{"compound": "ordered Hf₀.₅Zr₀.₅O₂", "space_group": "P-1, no. 2", "system": "substitutional Se impurity at the O site, chemically ordered alloy, 2i lattice site, neighbour shell of 1 Hf, 2 Zr and 1 O with mean radius 2.20 Å", "method": "r2SCAN meta-GGA", "distance between Se and its nearest neighbor Hf in the 0 charge state [Å]": 2.45, "Se displacement from the ideal lattice site, charge state 0 [Å]": 0.83}
{"compound": "gas-phase reaction Al(GeH3)Cl2 → AlCl2 + GeH3", "method": "a collision-limit estimate on CCSD(T)//PBE0-D3(BJ)", "remark": "not checked against measurements", "upper limit of log10 k∞ (k∞ in s⁻¹) at 200 °C": -14.4, "upper limit of log10 k∞ (k∞ in s⁻¹) at 300 °C": -8.8, "upper limit of log10 k∞ (k∞ in s⁻¹) at 400 °C": -4.9}
{"compound": "an adlayer of CO on Ir(100)", "system": "1.19 nm² cell", "method": "r2SCAN+rVV10//rev-vdW-DF2", "remark": "a forced packing, past saturation", "average adsorption energy per adsorbate at a coverage of 15.1 nm⁻² (negative if bound) [eV]": -1.82, "average adsorption energy per adsorbate at a coverage of 16.8 nm⁻² (negative if bound) [eV]": -1.49}
{"compound": "Pd_Al point defect in the uppermost plane of the Al-terminated (110) facet of γ-TiAl", "system": "indexing convention: 4 atoms per unit cell", "method": "rev-vdW-DF2", "vertical position of Pd above the clean surface's outermost atoms [Å]": -0.17, "deviation of the palladium atom from the regular lattice position [Å]": 0.17, "shortest Pd–Al distance [Å]": 2.58, "shortest Pd–Ti distance [Å]": 2.74, "Bader net atomic charge Q(Pd) [e]": -1.45, "maximum displacement of the host atoms [Å]": 0.08}
{"compound": "amorphous Al₂O₃ with 7.2 OH groups/nm²", "system": "C atom (bonded to 3 H and C; 2.3 Å above the adsorbate-free surface's top heavy atom) of intact adsorbed Hf(NEtMe)4, at a coverage of 0.45/nm²", "method": "r2SCAN+rVV10", "remark": "one small patch, and a learned potential made the glass; the surface is metastable, as it has a lower form; at best metastable, as a reacted form is lower", "C-H bond distance [Å]": 1.09, "d_C-C [Å]": 1.53}
{"compound": "hafnon (hafnium silicate)", "system": "interstitial Ag", "method": "r2SCAN with HSE06 band edges", "remark": "a lower state may be missing; less sure for a partly filled d or f shell; the carriers may be the host's own; the host's gap may be too narrow", "charge-state transition level (+2/+1) referenced to the VBM [eV]": 1.44, "charge-state transition level (+2/+1) under the CBM [eV]": 5.80, "charge-state transition level (+1/−1) referenced to the VBM [eV]": 5.32, "charge-state transition level (+1/−1) under the CBM [eV]": 1.93}
{"compound": "zirconium diboride (ZrB₂)", "space_group": "P6/mmm, no. 191", "system": "vacancy-assisted Mg migration, substitutional on the Zr site, paired with V_Zr", "method": "r2SCAN meta-GGA", "remark": "not checked against measurements; may not be converged with the cell's size", "solute–vacancy binding enthalpy at 0 K (positive when the pair is bound) [eV]": -0.33}
{"compound": "gas-phase abstraction Al(CH3CH(CH3)O)(CH3)2 + O → Al(CH3CH(CH3)O)(CH2)(CH3) + OH", "method": "transition-state theory with Eckart tunneling on ωB97M-V//ωB97X-D3(BJ)", "remark": "in ωB97M-V at 300 °C it's limited by collisions, so only an upper bound; overstated, as the saddle lies below the reactants; the pair may be trapped as a complex", "log10 rate constant (cm3 molecule-1 s-1, 100 °C, high-P limit)": -9.2, "log10 rate constant (cm3 molecule-1 s-1, 200 °C, high-P limit)": -9.2, "log10 rate constant (cm3 molecule-1 s-1, 300 °C, high-P limit)": -9.1, "log10 rate constant (cm3 molecule-1 s-1, 400 °C, high-P limit)": -9.1}
{"compound": "single molybdenum atom adsorbed on the Si-terminated (101) facet of C11b-structured MoSi₂", "system": "most stable termination, unreconstructed", "method": "r2SCAN meta-GGA", "remark": "not checked against measurements; this ideal face wouldn't be stable in equilibrium; may not be converged with the cell's size", "E_f^eff at 300 °C (relative to stoichiometric bulk) [eV]": 2.12}
{"compound": "amorphous Hf2Si2O5N2", "system": "reaction Hf-N + H2 → Hf-H + H-N of one molecule with one Hf-N bond, at one 2.01 Å bond picked for a low transition state, with the attacked Hf bonded to 3 O and 2 N, and the leaving N to 4 Hf at angles of 96°, 103° and 151° to the bond", "method": "transition-state theory on r2SCAN+rVV10", "remark": "not checked against measurements; a learned potential made the glass; may be several orders of magnitude too high; the search is unsure in glasses with a metal; the attacked bond doesn't fully break; no tunnelling or back reaction", "log₁₀ of the elementary-step rate constant in s⁻¹ once the molecule has reached the bond, at 25 °C": 6.2, "lg r at 25 °C (reaction frequency r per bond in s⁻¹, gas uptake equilibrated at 1 bar)": -2.5}
{"compound": "3C-silicon carbide", "system": "substitutional Cu impurity at the Si site, 3C polytype, charge +1, spin 1, about C3v symmetry, nucleus: Si with 4 C at 1.88 to 1.89 Å, 3.06 Å from the atom with the most spin, mean of 3 alike", "method": "r2SCAN on HSE06 geometries", "site spin magnetisation (Voronoi-cell integration) [electrons]": 0.001}
{"compound": "AlN(0001), with three F for every four top Al atoms", "system": "N atom (bonded to 3 H, and to Al of the surface; donating 3 H bonds to F) of intact adsorbed NH3, coverage 1.00 per nm²", "method": "r2SCAN ΔSCF on r2SCAN+rVV10 geometries", "remark": "not checked against measurements; the slab has an unscreened polarization field; a bond of the surface opens", "EB(N 1s) − EB(N 1s of N bonded to 3 H in gas-phase NH₃) [eV]": 0.94, "initial-state contribution to the N 1s core-level shift relative to N bonded to 3 H in gas-phase NH₃ [eV]": 2.75, "final-state contribution to the N 1s core-level shift relative to N bonded to 3 H in gas-phase NH₃ [eV]": -1.81}
{"compound": "zirconium interstitial in amorphous Ti₃₈B₂₅N₃₇", "system": "largest-void insertion with ionic relaxation, mean of the per-site values", "method": "r2SCAN meta-GGA", "remark": "a learned potential made the glass", "QB(Zr) at the TS of the lowest-Ea hop [e]": 1.93, "atoms-in-molecules (AIM) volume of Zr at the saddle of the easiest diffusion jump [Å³]": 12.7, "local magnetic moment of Zr at the transition state of the lowest-barrier jump [Bohr magnetons]": 0, "d_min(Zr–X), X = any atom, at the lowest-energy-barrier saddle point [Å]": 2.14}
{"compound": "bcc Mo Σ7(321)[-111] symmetric tilt GB with Ru solute", "system": "GB solute coverage = 1.08 atoms nm⁻²", "method": "DFT (PBEsol)", "remark": "the same calculation in r2SCAN missed its lab check", "segregation energy at the most stable site, relative to the most stable site in bulk Mo (negative = bound) [eV]": -0.93}
{"compound": "adsorbed Al(C₂H₅)₃ on Al-terminated NiAl(100)", "method": "detailed balance with unit sticking on optB88-vdW//rev-vdW-DF2", "remark": "the same calculation in rev-vdW-DF2 missed its lab check on binding energies; some starts fell apart, so it may be short-lived", "log10 k_des (s⁻¹) at 200 °C": 2.7, "log10 k_des (s⁻¹) at 300 °C": 5.4, "log10 k_des (s⁻¹) at 400 °C": 7.3}
{"compound": "Aurivillius-phase strontium bismuth tantalate", "space_group": "Cmc2₁, no. 36", "system": "substitutional Mo impurity at the Ta site", "method": "HSE06 hybrid DFT", "distance between Mo and its nearest neighbor O in the +1 charge state [Å]": 1.76, "Mo displacement from the ideal lattice site, charge state +1 [Å]": 0.05, "distance between Mo and its nearest neighbor O in the 0 charge state [Å]": 1.75, "Mo displacement from the ideal lattice site, charge state 0 [Å]": 0.02, "distance between Mo and its nearest neighbor O in the -1 charge state [Å]": 1.82, "Mo displacement from the ideal lattice site, charge state -1 [Å]": 0.02}